First-principles data

Co4GeSi3 in R3 was studied in GGA-PBE, where its theoretical energy gap between occupied and unoccupied states equals 0.000 eV.
An In dopant on a Zn site (site 2 of 5) in trigonal Zn$_{5}$CdO$_{6}$ in P3m1, #156 (20% In doping) was studied in GGA-PBEsol, where its theoretical energy gap between occupied and unoccupied states equals 0.000 eV.
Within HSE03, a Ti dopant on an Al site (site 3 of 6) in monoclinic Al$_{6}$GaP$_{7}$ in Cm, #8 (substitution level 1/18) is found to have a theoretical energy gap between occupied and unoccupied states of 1.589 eV, a net spin magnetisation per cell of 1 μB and a maximum atom-resolved spin moment of 0.828 μB.
Within LDA, trigonal ordered Ga$_{0.5}$In$_{0.5}$N in P3m1, #156 is found to have a theoretical energy gap between occupied and unoccupied states of 0.435 eV.
An In dopant on a Hg site in tetragonal Al$_{2}$HgS$_{4}$ in I4$_{1}$/amd, #141 (substitution level 1/4) was studied in GGA-PBE, where its theoretical energy gap between occupied and unoccupied states equals 0.000 eV.
A neutral Sb-on-As antisite in In4P2AsSb in R3m (32-atom cell) was studied in HSE, where its theoretical energy gap between occupied and unoccupied states equals 0.000 eV.
A neutral Y vacancy in YNiO3 in Pnma (40-atom cell) was studied in GGA-PBE, where its theoretical energy gap between occupied and unoccupied states equals 0.000 eV.
A neutral In vacancy in WZ InP (supercell size: 36 atoms) was studied in HSEsol (remark: doubtful: the step to a band edge, which was taken from another method's bands, may not hold here), where its theoretical energy gap between occupied and unoccupied states equals 0.329 eV.